Computed values

CdGeTeO6 (space group P312) was studied in SevenNet-l3i5+D3(BJ) (machine-learned potential), where its E_f equals -1.35 eV per atom.
Within GGA-PBEsol, FrLi3S2 (space group P-3m1) is found to have an E_f of -0.98 eV per atom.
Within rMS-RPBEl, BiAl6Ba2Sb (space group Amm2) (remark: doubtful: it includes the strain energy of another functional's geometry) is found to have an E_f of -0.24 eV per atom.
ordered BaGa2Te2.5Se1.5 (space group Pm) was studied in BEEF-vdW, where its E_f equals -0.92 eV per atom.
InGa2BP4 (space group Cm) was studied in PET-OMat-S (machine-learned potential), where its E_f equals -0.18 eV per atom.
AuCo (space group P4/nmm) was studied in OFR2 (remark: doubtful: it includes the strain energy of another functional's geometry), where its E_f equals 0.14 eV per atom.
Within LDA, MgGeS2 (space group P6_3mc) is found to have an E_f of -0.80 eV per atom.
Within SevenNet-l3i5 (machine-learned potential), InScEr2O (space group P4/mmm) is found to have an E_f of -1.55 eV per atom.